A Cᵢ center in dititanium nitride [P4₂/mnm] (most stable site, C takes a site of N and pushes that atom out, C next to 6 Ti, host N displaced off the lattice sites) was studied in r2SCAN, where its C LVM energy (lowest of 3 modes, fixed host) equals 68 meV, its second-lowest of the three local vibrational mode energies of C (host atoms fixed) equals 77 meV and its ħω_max of the three C modes (fixed host) equals 82 meV.
Within rev-vdW-DF2, C₂H₅ adsorbed on the Rh(111) surface is found to have a sum of net atomic Bader charges over the adsorbate of -0.07 e, an adsorption-induced work function shift Δφ for a surface area of 1.01 nm² per adsorbate of -0.39 eV and a highest-frequency harmonic mode of the adsorbate of 2974 cm-1.
Within HSE06 on r²SCAN+rVV10 geometries, a slab model of the monoclinic Hf₀.₅Zr₀.₅O₂ (001) surface (P21/c, free-standing, 8 cation layers) (alternating planes of hafnium and zirconium, lateral lattice allowed to relax, areas as originally cut, pristine surfaces) (remark: not checked against measurements) is found to have an E_surf (mean of both faces) of 1.4 J/m2, a relative energy ΔE referenced to monoclinic P21/c bulk of 286.5 meV per cation, a total energy of the corresponding bulk phase relative to the bulk m-phase (P21/c) of 0.1 meV per cation and a size of the vacuum-level shift from one face to the other of 0.18 eV.
A Nb(Si) center in zircon (ZrSiO₄) was studied in r²SCAN with HSE06 band edges (remark: this method missed its lab check on levels), where its ZPL position for hole capture by a center of charge 0 equals 4.81 eV, its Franck–Condon shift for hole capture at charge 0 equals 1.08 eV, its ⟨ħω⟩ (h⁺ capture, initial q = 0) equals 83 meV, its lower bound on the Huang–Rhys factor S for hole capture in charge state 0 equals 12.9, its classical barrier for nonradiative hole capture in charge state 0 equals 3.23 eV and its spectral width of the emission at T = 300 K (h⁺ capture, initial q = 0) equals 0.74 eV.